r2SCAN meta-GGA predicts that Cu at the coincidence interface of Rh(111) with Ti(0001) (one solute atom per 1.00 nm², matched at 16:13 surface cells, rotated by 13.9°, Ti strained by 1.6% and 1.6%) (remark: not checked against measurements; an idealized interface, with no sites tried inside the Ti; a lower structure may exist; the conductor would break within itself first) has a surface segregation energy of the solute at the Ti fracture surface relative to a substitutional site in bulk Rh (negative = favorable) of 0.10 eV.
r2SCAN meta-GGA gives Sn at the Σ7 (321)[-111] symmetric tilt grain boundary in fcc Rh (one solute atom per 0.81 nm²) (remark: not checked against measurements; the host has moments that may be an artifact) a surface binding energy of the solute relative to a substitutional site in bulk Rh, negative for binding, for the site inherited from the cleaved boundary of -1.54 eV.
r2SCAN meta-GGA gives Zn at the coincidence interface of Rh(111) with Ta-terminated WC-type TaN(0001) (one solute atom per 1.00 nm², matched at 16:13 surface cells, rotated by 13.9°, TaN strained by 1.5% and 1.5%) (remark: not checked against measurements; an idealized interface, with no sites tried inside the TaN; the host has moments that may be an artifact; the conductor would break within itself first) a solute segregation energy to the free TaN fracture surface relative to a substitutional site in bulk Rh (negative if bound) of -0.09 eV.